Simulation summary

| formula | symmetry | system | method | remark | result | lab value |
|---|---|---|---|---|---|---|
| a-InGaZnO<sub>4</sub> (6.9 OH/nm²) | - | band of the symmetric N-C stretch of CH2 bonded to C and N (mixed with the C-C stretch of CH3 bonded to C; rock of CH3 bonded to C; the higher in wavenumber of 2 such; one mode per cell) at the reacting site before the step O-SiH2(NEt2)* + H2O → O-SiH2(OH)* + HNEt2 (earlier: SiH2(NEt2)2 binds at O-H and loses NEt2 as HNEt2), A<sub>cell</sub> = 1.2 nm² | DFT (PBEsol) | not checked against measurements; one small patch, and a learned potential made the glass | infrared intensity I<sub>⊥</sub> (per cell, field perpendicular to the surface plane) 13 km/mol | - |
| a-InGaZnO (In:Ga:Zn = 1:4:1) | - | In atom (bonded to 6 O; 3.50 Å from the defect) at an O vacancy (charge +2; the missing O was bonded to 1 In and 2 Ga; nearest metals Ga at 2.1 Å, In at 2.1 Å, Ga at 2.6 Å, Ga at 3.0 Å and In at 3.5 Å) | HSE06 on r2SCAN geometries | such values missed their lab check, which had only other elements; a learned potential made the glass | ¹¹⁵In quadrupolar coupling constant C_Q 182 MHz | - |
| gas-phase silylation Sc(acac)3 + SiH4 → Sc(SiH3)(acac)2 + Hacac | - | Hacac: acetylacetone (enol), acac: acetylacetonate | ωB97M-V//ωB97X-D3(BJ) | not checked against measurements | reaction enthalpy ΔH<sub>r</sub> (298 K) 247.4 kJ mol⁻¹; ΔG<sub>r</sub> at 1 bar and 100 °C 222.8 kJ mol⁻¹; ΔG<sub>r</sub> at 1 bar and 200 °C 216.3 kJ mol⁻¹; ΔG<sub>r</sub> at 1 bar and 300 °C 209.8 kJ mol⁻¹; ΔG<sub>r</sub> at 1 bar and 400 °C 203.3 kJ mol⁻¹ | - |
| theta-Al<sub>2</sub>O<sub>3</sub> | C2/m, #12 | hafnium–silicon defect pair (Hf<sub>Al</sub>–Si<sub>Al</sub>), Cs geometry, charge q = -2 | HSE06 at r2SCAN's lattice | - | mean separation of the defect's silicon atom from 3 neighbouring oxygen atoms 1.726 Å | - |
| AlCl2* + CuI* -> AlCl2I* + Cu* on Al/Cu-terminated θ CuAl2 (101) | - | - | harmonic transition-state theory on optB88-vdW//rev-vdW-DF2 | the same calculation in rev-vdW-DF2 missed its lab check on barriers; the saddle is only one stage's, and another may be higher; DFT didn't follow the whole path | base-10 logarithm of the per-site forward rate constant in s⁻¹ at 200 °C and unit coverages 10.4; base-10 logarithm of the per-site forward rate constant in s⁻¹ at 300 °C and unit coverages 10.6; base-10 logarithm of the per-site forward rate constant in s⁻¹ at 400 °C and unit coverages 10.8; log10 k<sub>b</sub> (s⁻¹ per site, unit coverages) at 300 °C 11.0 | - |
| attack by H<sub>3</sub>PO<sub>4</sub>(aq) on the SiON model cluster SiF<sub>3</sub>-OSi(NH<sub>2</sub>)<sub>3</sub> with rupture of the Si–O bond | - | plus 3 explicit H2O, etchant conc. 1 M, proceeding associatively | ωB97M-V/SMD//B3LYP-D4 | this method missed its lab check; no saddle was found, so a constrained structure stands in for it | electronic energy of transition state 1 (silicon–oxygen bond formation) referenced to the infinitely separated reactants -68.7 kJ mol⁻¹ | - |
| amorphous HfO<sub>2</sub> film on amorphous In<sub>3</sub>GaZn<sub>2</sub>O<sub>8</sub> | - | O vacancy (charge 0; 0.5 Å into the amorphous In3GaZn2O8 from the interface; nearest its centre are Ga at 1.4 Å, Zn at 1.6 Å and Hf at 2.1 Å) in a stack | PBEsol on HSE06 geometries | atoms' shifts narrowly missed their lab check; one small model of the interface | defect-induced ΔE<sub>B</sub>(O 1s) (initial state, one atom 2.8 Å from the defect center, higher of 2 distinct values there) 0.00 eV; defect-induced O 1s core-level binding-energy shift without final-state effects, for an individual atom 2.9 Å from the defect centre 0.09 eV; defect-induced O 1s BE shift without final-state effects (one atom 3.1 Å from the defect center, 3rd highest signed value of the 3 site types there) -0.16 eV; initial-state O 1s core-level shift (CLS) in binding energy due to the defect for a single atom at 3.1 Å from its centre (2nd highest in value of 3 inequivalent sites there) -0.07 eV; initial-state O 1s BE shift due to the defect for the atom with the highest of 3 distinct values 3.1 Å from its center 0.01 eV; defect-induced O 1s core-level binding-energy shift without final-state effects, for an individual atom 3.3 Å from the defect centre -0.15 eV | - |
| Al<sub>2</sub>SbAs | P-4m2, #115 | phosphorus replacing aluminum (P<sub>Al</sub>), ordered alloy, chemical potentials referenced to the elemental phases | r2SCAN+rVV10 with HSE06 band edges | not checked against measurements | midgap formation energy 2.32 eV; lowest-formation-energy charge state at midgap 1 e | - |
| Co | P6<sub>3</sub>/mmc, #194 | (0001) facet, no reconstruction | DFT (PBEsol) | not checked against measurements | surface energy 2.52 J/m² | Co (Fm-3m): mean surface energy = 2.282 J/m² (high temperature, near melting point) |
| polar orthorhombic (Pca21) ZrO<sub>2</sub> with S on 1.56% of the anion sites | - | unclamped Zr<sub>32</sub>O<sub>63</sub>S supercell, homogeneous polarization inversion that interconverts the polar and nonpolar layers | HSE06 on r2SCAN+rVV10 geometries | not checked against measurements; the saddle didn't fully converge; the band's highest image may be no saddle | polarization switching barrier 48.6 meV per formula unit | - |
| clean Si(100)-p(2×2) asymmetric-dimer surface after addition of 13.5 F/nm² | - | one impact of a neutral 25 eV Xe atom, perpendicular incidence, aimed 0.1 Å off the highest Si atom, path 1.30 Å from F (0.8 Å above the top) and 1.50 Å from F (0.6 Å above the top), substrate at 0 K, depths from the host's highest atom, positive downward, negative above | r2SCAN molecular dynamics | one trajectory, not a mean | potential energy gain after 88.8 fs 13.86 eV; potential energy gain after 130.3 fs 15.29 eV; potential energy gain after 213.8 fs 15.27 eV; potential energy gain after 340.7 fs 11.62 eV; potential energy gain after 466.7 fs 10.39 eV; potential energy gain after 550.7 fs 8.94 eV | - |
| 8-formula-unit SrTiO<sub>3</sub> perovskite supercell with 1 Bi substituted for Sr and 1 Sc for Ti | - | one quasi-random cell, stress-free, space group R3, pseudocubic axes a ≤ b ≤ c | DFT-LDA | not checked against measurements | lattice parameter along the a axis 3.880 Å; unit-cell dimension b 3.880 Å; c 3.880 Å; V<sub>cell</sub>/Z 58.41 Å^3; mean metal–anion–metal bridging angle between octahedra 164.3 ° | - |